Calculated properties

Compound; Case; Method; Remark; Result
In-Zn-O in the amorphous phase (In:Zn at. ratio 5:1); "O atom (bonded to 4 In; 2.86 Å from the defect) at interstitial H (charge -1; as a hydroxyl; nearest metals Zn at 2.4 Å, In at 2.6 Å, In at 2.6 Å, In at 2.7 Å and In at 2.9 Å)"; LAK on r2SCAN geometries; "such values missed their lab check; a learned potential made the glass; metals trap two of the electrons, and in HSE06 such forms are almost never as stable as charge +1; includes a lasting rearrangement of the glass"; ¹⁷O quadrupolar coupling constant C_Q -2.30 MHz
Ge(100)-(2×1):H,OH with one of each on every dimer and all OH along the same edge of the row; Cl atom (bonded to Ge of the surface) of reacted BCl3 (split into BCl2HO (with OH from the slab, with no bond to the surface) and Cl (on Ge)), adsorption density 0.78 nm⁻²; r2SCAN ΔSCF on r2SCAN+rVV10 geometries; "not checked against measurements; other products may be lower"; "Cl 2p3/2 binding energy shift relative to Cl bonded to B in gas-phase BCl3 -3.59 eV; Cl 2p3/2 CLS in the initial-state approximation, relative to Cl bonded to B in isolated BCl3 molecules -1.01 eV; final-state relaxation contribution to the Cl 2p3/2 chemical shift from chlorine bonded to boron in the free BCl3 molecule -2.58 eV"
HF-assisted aqueous H2O2 oxidation of Si-H in the Si(SiH3)(OH)2-H model cluster of silicon; 3 additional explicit water molecules, 1 M preassociated etchant, stepwise oxidation; r2SCAN-D4/SMD//B3LYP-D4; this method missed its lab check; "largest free energy barrier at 25 °C measured from the reactants or any preceding minimum 51.8 kJ mol⁻¹; per-bond log10 TST rate (rate in s⁻¹) for 1 M preassociated etchant at T = 25 °C 3.7"
reaction Co(acac)3(g) + 2 SiH4(g) → CoSi2(s) + 3 CH3CCH(g) + 6 CO(g) + 17/2 H2(g); acac: acetylacetonate; ωB97M(2) with measured sublimation enthalpies and rev-vdW-DF2's formation energy of the solid; the same calculation in ωB97M-V missed its lab check; ΔH_r at 298 K 9.99 eV
reaction Si3H8* → SiH3SiH2SiH2* + H* on Ru/Si-terminated CsCl-type RuSi(110) with 3.1 PF3 per nm² preadsorbed; simulation cell of 0.97 nm² in the surface plane; optB88-vdW//rev-vdW-DF2; the same calculation in rev-vdW-DF2 missed its lab check on clean surfaces' barriers; "transition-state energy referenced to the vapor-phase reactant -1.79 eV; transition-state energy relative to that on the clean surface, both referenced to the gas phase 1.03 eV"
corundum (aluminium oxide); Y dopant on an Al site complexed with a C dopant on an Al site, charge 0, spin 1/2, about C1 symmetry, nucleus: C with 3 O at 1.38 to 1.39 Å, part of the defect and with the most spin; hybrid DFT (HSE06); -; "smallest-magnitude principal value of the ¹³C hyperfine tensor 316 MHz; principal ¹³C hyperfine coupling constant of intermediate magnitude 317 MHz; ¹³C hyperfine principal value A_zz (largest in magnitude) 552 MHz; core spin-polarisation contribution to the ¹³C Fermi contact term -85.0 MHz"
zinc monoxide; Cu dopant on a Zn site complexed with an Al dopant on a Zn site, charge +1, spin 1/2, about Cs symmetry, nucleus: Al with 4 O at 1.77 to 1.79 Å, part of the defect, 3.28 Å from the atom with the most spin; DD-PBE0 on HSE06 geometries; -; "quadrupole coupling constant C_Q(²⁷Al) -0.58 MHz; Voronoi atomic spin population ρ 0.000 electrons"
zircon (ZrSiO4); P dopant on a Si site complexed with a F dopant on an O site, most stable geometry for each charge state; DFT (r2SCAN); "the pair may not be bound; not checked against measurements"; "charge-state transition level (2+/0) referenced to the VBM 3.03 eV; pressure coefficient of the (+2/0) transition level relative to the valence band maximum 3 meV/GPa; pressure dependence of the (+2/0) level depth below E_C, d(E_C − E_T)/dP 25 meV/GPa"
reaction Ru(EtCp)(dmpd)* → Ru(cyclo[C(CHCH3)CHCHCHCH])(dmpd)* + H* on Ru(0001); dmpd: 2,4-dimethylpentadienyl; harmonic transition-state theory on rev-vdW-DF2; "this method missed its lab check on barriers; an adsorbate's ring lies on the surface, and has nearly left its metal"; log₁₀(k_−1/s⁻¹), reverse step, per site with θ = 1 for each reacting adsorbate, T = 300 °C -13.9
decomposition of surface-bound SiH2Cl2 to surface-bound SiHCl2 and H on Si-terminated PtSi(011) (b < a < c) bearing an Cl precoverage of 6.3 per nm²; simulation cell of 1.58 nm² in the surface plane; rev-vdW-DF2; the surface itself rearranges; "length of the breaking Si-H bond in the transition state 1.77 Å; abs(ν_imag) at the TS, rigid slab 117 cm^-1; q_Bader(ads) at the TS 0.16 e; ZPE difference between transition state and initial state -0.04 eV"
amorphous oxide with a metal composition of In:Ga:Zn = 1:1:4; "O atom (bonded to 2 Ga and 1 Zn; 2.83 Å from the defect) at an O vacancy holding two H (charge +2; as one H on metal and a hydroxyl; the missing O was bonded to 1 In, 1 Ga and 2 Zn; nearest metals Ga at 1.9 Å, Zn at 2.0 Å, In at 2.6 Å, Ga at 3.3 Å and Zn at 3.5 Å)"; LAK on r2SCAN geometries; "such values missed their lab check; a learned potential made the glass; the structure isn't a minimum in HSE06; the sign means little, as η is near 1"; ¹⁷O quadrupolar coupling constant C_Q -3.80 MHz
rutile germanium oxide; Ir dopant on a Ge site, total magnetization (μB): 2 for q = +1, 1 for q = 0; HISS + one-dimensional multiphonon theory with HSE06 coupling; "other routes probably dominate; depends on where the coupling is taken; such values missed their lab check badly, and real capture can be far faster"; direct MPE hole capture cross section at 300 K (initial charge 0) 1.1e-21 cm²
the Ni adatom on Ni/Si-terminated δ-Ni2Si(101); ideal cut, lowest-energy termination; DFT (PBEsol); "the same calculation in r2SCAN missed its lab check on pure metals' adatoms; uses lower magnetic states in which it wasn't relaxed"; "hopping barrier along [010] 0.69 eV; activation energy for diffusion along [010] (formation + migration), stoichiometric crystal at 300 °C 1.33 eV; hopping barrier along [010] measured from the deepest metastable state on the hop path 0.28 eV"
monoclinic zirconium oxide; Ti dopant on a Zr site complexed with a C dopant on an O site, charge -1, spin 1/2, on the O site with 4 Zr at a mean 2.21 Å, about C1 symmetry, nucleus: C with 1 Ti at 1.99 Å and 3 Zr at 2.26 to 2.35 Å, part of the defect and with the most spin; hybrid DFT (HSE06); this charge is never the stable one; "smallest-magnitude principal value of the ¹³C hyperfine tensor -21.7 MHz; principal ¹³C hyperfine coupling constant of intermediate magnitude -23.2 MHz; ¹³C hyperfine principal value A_zz (largest in magnitude) 148 MHz; core spin-polarisation contribution to the ¹³C Fermi contact term -69.4 MHz"
transition state of the gas-phase ligand exchange Ti(CH3)2Cp2 + Si2H6 → TiH(CH3)Cp2 + CH3SiH2SiH3; singlet pathway; ωB97X-D3(BJ); -; "Ti-C distance (breaking bond) 2.70 Å; MBO(Ti–C) for the breaking bond 0.34; Si-H distance (breaking bond) 1.64 Å; MBO(Si–H) for the breaking bond 0.39; d(Ti–H) of the forming bond 1.72 Å; Mayer bond index for the forming Ti-H bond 0.48"
amorphous phase of InGaZnO4 (270 K/ps quench); "hydroxyl's H at interstitial H (charge -1; with two electrons trapped on metals)"; HSE06 on r2SCAN geometries; "such values missed their lab check, which had only other elements; a learned potential made the glass; some sites may ionize in a larger cell; some sites aren't minima in HSE06; most sites include a lasting rearrangement of the glass; most sites are probably less stable than at charge +1"; "mean magnitude of the ²H quadrupolar coupling constant C_Q over 34 sites 0.246 MHz; ²H nuclear quadrupole coupling constant C_Q (absolute value, minimum over 34 sites) 0.105 MHz; ²H C_Q magnitude (max. of 34 sites) 0.319 MHz; spread (1 s.d.) in the absolute value of the nuclear quadrupole coupling constant C_Q of ²H among 34 sites 0.053 MHz"